Computed values

compound, space group, functional, interband part of Im ε(ω) at a photon energy of 3 eV, interband part of Im ε(ω) at a photon energy of 5 eV
tetragonal intermetallic Nb3Au2, I4/mmm, r2SCAN, 20, 11